[r²SCAN+rVV10//rev-vdW-DF2] SiClF(ads) → SiF(ads) + Cl(ads) on NiSi(111) with mixed Ni/Si termination (remark: the same calculation in rev-vdW-DF2 missed its lab check; no saddle, as the path falls straight to the products): E_a along the proposed path (from the adsorbed reactant) = 0.18 eV